Simulation summary

LaPd3In2 (P63/mmc), Cd substituting for In, 6.25% Cd by r²SCAN+SOC => N(E) within ~0.4 eV of E_F 0.488 states/eV per atom